Simulation summary

Compound; Case; Method; Remark; Core-level Ir 4f7/2 binding energy (from the Fermi level, calibrated to one measured line) [eV]; Core-level Ir 4f7/2 binding-energy shift (relative to the substrate's own line) [eV]; Initial-state part of the Ir 4f7/2 shift (relative to the substrate's own line) [eV]; Final-state (screening) part of the Ir 4f7/2 shift (relative to the substrate's own line) [eV]
Ir(111), with a quarter layer of O in fcc hollows (2×2); "surface Ir atom (bonded to H and 9 Ir, and to Al of the adsorbate; 1.1 Å below the adsorbate-free surface's top heavy atom) beside reacted AlHMe2 (split into CH3Al (on Ir and O), H (on Ir) and CH3 (on O)), coverage 0.98 per nm²"; r2SCAN ΔSCF on r2SCAN+rVV10 geometries; "its lab check passed, but had no case like this; other products may be lower"; 60.57; -0.24; -0.49; 0.25